| Compound | Case | Method | Remark | E_ads (negative if bound) [eV] |
|---|---|---|---|---|
| Al(C₂H₅)₃ on NiAl(110) with mixed Al/Ni termination and a Me-amd precoverage of 3.0 per nm² | 1.64 nm² cell, Me-amd: N,N'-dimethylacetamidinate | rev-vdW-DF2 | this method missed its lab check on clean surfaces | -0.56 |
| H₂ on CHC-precovered Rh(111) (4.0 CHC/nm²) | 1.01 nm² cell | RPBE//rev-vdW-DF2 | the same calculation in rev-vdW-DF2 missed its lab check on clean surfaces; the surface itself rearranges; an adsorbed state may be short-lived | -0.02 |